Calculated properties

L10 NbIr, Zr substitutional on Nb, 1 in 16 by DFT-PBEsol => DOS near EF (about ±0.4 eV) 0.827 states/eV per atom
cubic NbMo in Fd-3m, (0 0 1) surface plane, 12.8 Å film by DFT-r2SCAN => WF 3.63 eV
CaPtCuGa2 in I-4m2 by DFT (LDA) (remark: doubtful: it includes the strain energy of another functional's geometry) => E_f -0.56 eV atom⁻¹
RaAgPoF in P4/nmm, (100) surface, 9.4 Å film by PET-MAD-S 1.6 (machine-learned potential) => E_surf 0.47 J/m2
FeCo2Ni5 in Cmmm by PET-OMat-S (machine-learned potential) => S-wave velocity of the polycrystalline material 3.185 km s⁻¹, Debye characteristic temperature from elastic data 477.0 K
rhombohedral KCd4As3 in R-3m, neutral As-on-Cd antisite defect (4-fold site), 32-atom cell, from the pure elements by OFR2 (remark: doubtful: it includes the strain energy of another functional's geometry) => energy of formation 1.45 eV
monoclinic Sc2BiSbTe6 in Pm, free-standing 2D crystal, 1 layer by r2SCAN+D3(BJ) (remark: doubtful) => electron affinity χ 3.46 eV
Pd9Cu2Zn in P4/mmm by DFT-HSE06 => DOS near EF (about ±0.4 eV) 0.660 states/eV per atom
Fe2CoNi in Pmmm, (110) surface, 4.0 Å film by DFT-r2SCAN => WF 4.88 eV
tetragonal Mn2AlSi in I4/mmm, (1 0 0) surface plane, 3.7 Å film by SOGGA => calculated energy gap 0.00 eV
tetragonal CaGeN in P4/nmm, neutral Ge vacancy, 24-atom cell, from the pure elements by vdW-DF3-opt1 (remark: doubtful: it includes the strain energy of another functional's geometry) => energy of formation 1.85 eV
triclinic InGa6AlP8 in P1, neutral P vacancy (site 6 of 8), 32-atom cell by DFT (LDA) => calculated gap between the highest occupied and lowest unoccupied levels 0.000 eV
Hf3Ti2S10, P substituting for S (site 3 of 5) in a sheet, 1 in 20 by r2SCAN+D3(BJ) (remark: doubtful) => WF 6.48 eV
hexagonal Zr2V3Ru in P6_3/mmc, (10-10) surface plane, 13.6 Å film by SG4 (remark: doubtful: it includes the strain energy of another functional's geometry) => E_surf 2.54 J/m2
rhombohedral B4PAsSb2 in R3m, (11-20) surface plane, 7.0 Å film by HISS (remark: doubtful: it includes the strain energy of another functional's geometry) => E_surf 1.36 J/m2
monoclinic SnPbHgO2Cl2 in Cm by DFT-r2SCAN => Debye characteristic temperature from elastic data 165.8 K